We ran r2SCAN+rVV10 on a surface Cu atom (bonded to 9 Cu, and to Sn of the adsorbate; 0.1 Å below the adsorbate-free surface's top heavy atom) beside reacted SnBr4 (split into Br2Sn (on Cu) and 2 × Br (on Cu)) on pristine copper (111) substrate (1.14 nm⁻² coverage) (remark: other products may be lower) and found that its shortest Cu–Cu bond is 2.45 angstrom, its longest Cu–Cu bond length is 2.53 angstrom and its r(Cu_surf–Sn_ads) is 2.60 angstrom.